DFT results

We ran WC on IrPtSn4 (P4/mmm) (remark: doubtful: it includes the strain energy of another functional's geometry) and found that its ΔE$_{mix}$ vs. Fm$\bar{3}$m PtSn$_{2}$ and Fm$\bar{3}$m IrSn$_{2}$ is -26.74 meV atom⁻¹.